Simulation summary

| Compound | Space group | System | Theory | Result |
|---|---|---|---|---|
| trigonal In5GaP4As2 | P3m1 | - | r²SCAN | lattice constant a 4.161 Å; lattice constant c 20.56 Å |
| hexagonal Zr5Pb3P | P63/mcm | oxygen incorporated on the phosphorus sublattice (OP), 1-in-4 replacement | r²SCAN | lattice constant a 8.636 Å; lattice constant c 6.037 Å; mean distance from the doped site to its 6 nearest neighbours 2.442 Å; change in volume per atom -1.307 % |
| tetragonal LaZnSi | I-4m2 | - | r²SCAN | lattice constant a 4.292 Å; lattice constant c 14.58 Å |
| In3BN4 | P-43m | - | r²SCAN | lattice constant a 4.641 Å |
| tetragonal Sr2Ag4ZnAl3 | P-4m2 | - | r²SCAN | lattice constant a 4.567 Å; lattice constant c 10.55 Å |
| Mg2Ir3Zn6 | C2/m | - | r²SCAN | lattice constant a 8.869 Å; lattice constant b 3.710 Å; lattice constant c 9.742 Å |
| TiNb3CN3 | Pm-3m | P substituting for C, 1 in 4 | r²SCAN | lattice constant a 4.447 Å; mean distance from the doped site to its 6 nearest neighbours 2.429 Å; change in volume per atom 3.737 % |
| cubic Cs2NaVCl6 | Fm-3m | tellurium incorporated on the chlorine sublattice (Te_Cl), 8.33% Te doping | r²SCAN | lattice constant a 10.49 Å; mean distance from the doped site to its nearest neighbour 2.481 Å; change in volume per atom 4.197 % |